Simulation summary

1. gaseous SnFCl2, name: dichlorofluorotin: binary-encounter-Bethe (BEB) theory on G0W0 levels//ωB97X-D3(BJ) (remark: not checked against measurements) total electron-impact ionization cross section at 12 eV 0.123 Å², total electron-impact ionization cross section at 15 eV 1.32 Å², total electron-impact ionization cross section at 20 eV 4.01 Å², total electron-impact ionization cross section at 30 eV 7.64 Å², total electron-impact ionization cross section at 50 eV 10.6 Å², total electron-impact ionization cross section at 70 eV 11.2 Å²
2. V_N near the interfaces of Si3N4 on polar-terminated Al0.25Ga0.75N, d = 5.9 Å from interface 2 into Al0.25Ga0.75N, (000-1) N-face of Al0.25Ga0.75N abutting Si3N4, NN: 2 Al + 2 Ga: HISS (remark: one site in one model; the same calculation in HSE06 missed its lab check) transition level above valence band of Al0.25Ga0.75N (+1/0) 3.92 eV, transition level above valence band of Al0.25Ga0.75N (0/-1) 4.01 eV
3. reaction Ni(Cp)* → Ni(cyclo[CCHCHCHCH])* + H* on Al-terminated Ni2Al3(10-11): harmonic transition-state theory on rev-vdW-DF2 (remark: this method missed its lab check on barriers) log10 of the forward rate constant in s⁻¹ (200 °C) -2.4, log10 of the forward rate constant in s⁻¹ (300 °C) 0.2, log10 of the forward rate constant in s⁻¹ (400 °C) 2.0, log10 of the backward rate constant in s⁻¹ (300 °C, per site at unit coverages) 2.1
4. α-quartz SiO2 [P3221], P on Si's site next to P on Si's site, net spin 1 μB at charge -1 and 0 μB at charge -2, in a metastable form at charge -1: HISS (remark: one charge is never the lowest (negative U); such values missed their lab check) vertical emission energy if radiative (electron capture at charge -1) 0.58 eV, vertical photoionization energy (electron release from charge -2) 4.47 eV, vertical emission energy if radiative (hole capture at charge -2) 4.50 eV, vertical photoionization energy (hole release from charge -1) 8.39 eV
5. alpha-Al2O3 [R-3c], Cl on O's site next to La on Al's site, charge +1: r²SCAN Bader charge of O (one atom 4.0 Å from the defect's centre) -1.67 e, Bader charge of O (one atom 4.9 Å from the defect's centre) -1.67 e, Bader charge of O (one atom 5.4 Å from the defect's centre) -1.68 e, Bader charge of O (one atom 5.8 Å from the defect's centre) -1.68 e
6. reaction Ru(C2H5)Cp(CO)2* → Ru(CH3CH)Cp(CO)2* + H* on Ru(10-15) precovered with 8.9 O per nm², supercell area of 1.69 nm²: RPBE//rev-vdW-DF2 (remark: the layer rearranges into a higher form than its reference, and a lower one may exist; the layer has a lower arrangement that the search missed; the search may have missed a lower arrangement of the layer) activation barrier from the adsorbed reactant 1.06 eV
7. uncovered (10-10) surface of hexagonal wurtzite-type ZnO, ordered monolayer of the phosphonic acid C11H25O3P (R-PO(OH)2 → RPO3H* + H*, R = undecyl, H* on a surface anion), packing density 2.39 molecules/nm², 2 per supercell: rev-vdW-DF2 (remark: not checked against measurements; protons moved, so the layer isn't quite the equation's product) reaction energy per molecule (from the uncoated surface and the gas, negative if favourable) -3.98 eV, reaction energy per area (from the uncoated surface and the gas, negative if favourable) -9.5 eV/nm²
8. amorphous ternary oxide containing gallium and zinc in a mole ratio of 2 to 1, O atom (bonded to 2 Ga and 1 Zn at 1.83 to 1.94 Å), quenched, defect-free, sample ID 6: LAK on r2SCAN geometries (remark: such values missed their lab check; a learned potential made the glass) quadrupole coupling C_Q of ¹⁷O 5.23 MHz
9. pristine anatase TiO2(101), O atom (bonded to C, and to Ti of the surface; one of 2 alike) of intact adsorbed W(CO)6, surface concentration Γ = 0.86 nm⁻²: r2SCAN+rVV10 bond length O-C 1.15 Å, bond length O-Ti (to the surface) 2.57 Å, height above the adsorbate-free surface's top heavy atom 1.6 Å
10. O vacancy near the amorphous HfO2/amorphous InGaZnO4 interface, in the amorphous InGaZnO4, 2.0 Å away from interface 2: r²SCAN (remark: one site in one model; one charge is only metastable; the glass itself may hold the carrier; a nearby site is lower; a lower state of another sort isn't counted; a lower structure may be missing; the same calculation in HSE06 missed its lab check) transition level above valence band of amorphous InGaZnO4 (+2/0) 2.10 eV
11. zero-bias (short-circuit) capacitor with Rh(110) contacts on both sides of a P21/c HfO2(001) layer, 8 cation planes thick, clamped to the polar phase's lattice, twofold axis a along the polar phase's long axis, fcc Rh strained to fit the film, abrupt single-domain model, planes counted from an interface, mean of both sides: r2SCAN+rVV10 (remark: not checked against measurements) mean cation Bader charge in cation plane 1 2.50 e, mean cation Bader charge in cation plane 2 2.64 e, mean cation Bader charge in cation plane 3 2.64 e, mean cation Bader charge in cation plane 4 2.64 e
12. oxygen vacancy (V_O) in the vicinity of the Al2O3/Al0.25Ga0.75N(0001) interface, 1.1 Å into the amorphous Al2O3 from interface 1, the Ga face, (0001), of Al0.25Ga0.75N against Al2O3, total charge 0, reaction: the O vacancy + H2 → 2 H on its cations: r²SCAN (remark: one path at one site in one model; the start was held apart, and is no minimum; a doubtful saddle; no saddle lies above both ends; only H's modes are counted; not checked against measurements) zero-point correction to the forward barrier (with hydrogen) 0.000 eV, zero-point correction to the forward barrier (with deuterium) 0.000 eV, zero-point correction to the reverse barrier (with hydrogen) -0.032 eV, zero-point correction to the reverse barrier (with deuterium) -0.023 eV, zero-point correction to the reaction energy (with hydrogen) 0.032 eV, zero-point correction to the reaction energy (with deuterium) 0.023 eV